Computed values

[DFT (PBEsol)] single bismuth atom on the (111) face of rhodium: dTS(ad–Rh), shortest, lowest-barrier hop = 2.59 Å, adatom z coordinate at the saddle point of the easiest hop, with the clean surface's topmost atom at z = 0 = 2.16 Å, Bader charge at the transition state for the most favourable hop = 0.47 e, absolute Hirshfeld spin moment of the adatom at the saddle point of the easiest hop = 0.00 μB